SiO<sub>2</sub> on Si<sub>0.75</sub>Ge<sub>0.25</sub>(110) strained to the silicon lattice, Si dangling bond (backed by three Si, a centre of the Pb family) near the interface, 0.7 Å into the Si0.75Ge0.25 from interface 2, total charge -1, reaction: Si-H → H in one of that atom's back bonds | HISS (remark: one path at one site in one model; a carrier stays in the bands, so the reacting atoms have another charge; the same calculation in HSE06 missed its lab check) | E<sub>a</sub> (forward): 2.15 eV
dangling bond on Si bonded to two C and one O, near the interface between SiO<sub>2</sub> and the underlying 3C-SiC(001), 0.8 Å into the 3C-SiC from interface 1, total charge 0, reaction: Si• + H2 → Si-H + H | LC-ωPBE (remark: one path at one site in one model; may include a change elsewhere in the stack; the reactants have a lower arrangement; the same calculation in HSE06 missed its lab check) | E<sub>a</sub> (forward): 0.69 eV
V_O near the interface of SiO<sub>2</sub> on Si<sub>0.5</sub>Ge<sub>0.5</sub>(001), Si<sub>0.5</sub>Ge<sub>0.5</sub> lattice-matched in plane to Si, 0.9 Å into the Si0.5Ge0.5 from interface 1, total charge 0, reaction: Si-Si + HF → Si-F + H-Si | RPBE (remark: one path at one site in one model; the reactants have a lower arrangement; not checked against measurements) | E<sub>a</sub> (forward): 0.78 eV | reaction energy (negative = exothermic): -1.26 eV